First-principles data

| crystal | space group | theory | remark | direct optical absorption onset E_onset at 1 μm⁻¹ [eV] | calculated offset of the absorption onset above the band gap [eV] | direct optical absorption onset E_onset at 10 μm⁻¹ [eV] | direct absorption coefficient at 589 nm [per μm] | ideal PCE at 0.5 μm absorber thickness (direct transitions only) [%] |
|---|---|---|---|---|---|---|---|---|
| Rb₂HfI₄Br₂ | I4/mmm, #139 | r2SCAN+rVV10 shifted to the HSE06 gap | - | 3.34 | 0.28 | 3.52 | 0.00 | 2.2 |
| LiEuP₄O₁₂ | C2/c, #15 | r2SCAN shifted to the HSE06 gap | - | 3.71 | 0.03 | 10.08 | 0.00 | 0.5 |
| Rb₂LiRh₃F₁₂ | R3̄m, #166 | r2SCAN shifted to the HSE06 gap | - | 3.65 | 0.07 | 3.85 | 0.00 | 0.7 |
| CsHoS₂ | R3̄m, #166 | r2SCAN+rVV10 shifted to the HSE06 gap | 4f levels left out | 3.65 | 0.66 | 3.81 | 0.00 | 0.5 |
| InMo₂O₇F | P2/c, #13 | r2SCAN shifted to the HSE06 gap | - | 4.46 | 0.60 | 4.79 | 0.00 | 0.0 |
| BePtF₆ | R3̄, #148 | r2SCAN shifted to the HSE06 gap | - | 4.62 | 0.15 | 4.84 | 0.00 | 0.0 |
| C₂₆H₄₂Cl₄N₄O | P1, #1 | r2SCAN+rVV10 shifted to the HSE06 gap | - | 4.06 | 0.01 | 4.35 | 0.00 | 0.0 |
| CsNa₂MnO₄ | I4̄2m, #121 | r2SCAN+U shifted to the HSE06 gap | - | 3.72 | 0.06 | 3.81 | 0.00 | 0.5 |
| Li₃CrO₄Cl | P4/nmm, #129 | r2SCAN shifted to the HSE06 gap | - | 4.23 | 0.25 | 4.38 | 0.00 | 0.0 |
| Ca3NiMnO6 | R-3c | r2SCAN+U shifted to the HSE06 gap | - | 4.25 | 0.16 | 4.55 | 0.00 | 0.0 |
| Sr3(BO3)2 | R-3c | r2SCAN shifted to the HSE06 gap | - | 6.98 | 0.69 | 7.61 | 0.00 | 0.0 |
| C₅H₁₀N₂S₅ | P1̄, #2 | r2SCAN+rVV10 shifted to the HSE06 gap | - | 4.18 | 0.09 | 4.36 | 0.00 | 0.0 |